Simulation summary

Within r²SCAN on r²SCAN+rVV10 geometries, an unsupported 6-cation-layer (111) slab cleaved from ferroelectric o-ZrO₂ (Pca21) (P ∥ c, 1×2 supercell of area 92 Å², 2 OH⁻/H⁺ adsorbate pairs on the +/− polar faces, 2 La on Zr sites plus 1 V_O, dopants in the first cation layer at the − face) (remark: not checked against measurements; includes a lasting rearrangement of the host) is found to have a solution energy (taking up hexagonal La2O3 and giving off monoclinic ZrO2) of -0.986 eV per La.